Calculated properties

ωB97M-V//ωB97X-D3(BJ) gives the gas-phase dissociation c-Si6H12⁻ → H11Si6⁻ (SMILES [SiH]1[SiH2][SiH2][SiH2][SiH2][SiH2]1) + H (parent molecule: cyclohexasilane) (remark: not checked against measurements) an energy of dissociation at 0 K of 1.32 eV. ωB97M-V//ωB97X-D3(BJ) gives the gas-phase dissociation Zn(CH2SiMe3)Cl⁻ → ZnCl + CH2SiMe3⁻ (remark: not checked against measurements) an energy of dissociation at 0 K of 2.77 eV.